monoclinic HfO2, Ag interstitial defect | DD-RSH-CAM (remark: this charge state isn't settled) | closest silver–oxygen distance, charge state -2 2.20 Å | closest silver–oxygen distance, charge state -3 2.22 Å